LDA predicts that neutral antisite arsenic on the aluminum sublattice (site 4 of 4) in rhombohedral ordered AlP0.125As0.875 in No. 146 (64-atom cell, from the pure elements) (remark: doubtful: it includes the strain energy of another functional's geometry) has a formation energy of 1.53 eV. PBEsol gives neutral antisite germanium on the iron sublattice in tetragonal FeAlGe in No. 107 (27-atom cell, from the pure elements) a formation energy of 3.76 eV. r²SCAN gives a neutral As vacancy in Sc7As2Te2 in Imm2 (33-atom cell, from the pure elements) a formation energy of 4.32 eV. rev-vdW-DF2 predicts that neutral antisite barium on the gold sublattice (8-fold site) in monoclinic BaAu3Si in No. 12 (30-atom cell, from the pure elements) (remark: doubtful: it includes the strain energy of another functional's geometry) has a formation energy of 1.18 eV. HSE06 predicts that a neutral Pd vacancy in Ca2Pd2Cu4P5 in I4/mmm (26-atom cell, from the pure elements) (remark: doubtful: it includes the strain energy of another functional's geometry) has a formation energy of 1.20 eV. PET-OMAD-S (machine-learned potential) gives neutral antisite arsenic on the nitrogen sublattice in tetragonal Ca2La4As3N2 in No. 139 (33-atom cell, from the pure elements) a formation energy of 2.54 eV. SevenNet-0 (machine-learned potential) predicts that neutral antisite aluminum on the nickel sublattice in tetragonal NiCu2Al in No. 119 (32-atom cell, from the pure elements) has a formation energy of 0.08 eV. r²SCAN gives a neutral vacant antimony site in tetragonal ScSbTe in No. 139 (30-atom cell, from the pure elements) (remark: doubtful) a formation energy of -0.72 eV.